- a free-standing (-111) film of 6 cation layers cut from monoclinic (P21/c) ZrO2, with 2 H2O taken up on each face, doped with 2 Gd for Zr and 1 O vacancy per 44 Å² cell, dopants in the middle layers: LDA on r2SCAN+rVV10 geometries (remark: not checked against measurements) solution energy relative to bixbyite Gd₂O₃ and monoclinic ZrO₂ 0.560 eV per Gd